Computed values

crystal	symmetry	theory	density ρ [g cm⁻³]	energy relative to the most stable decomposition products [meV per atom]	cohesive energy (E_coh) [eV per atom]
Au3SnP7	P21/m	r²SCAN+rVV10	7.28	-14	3.74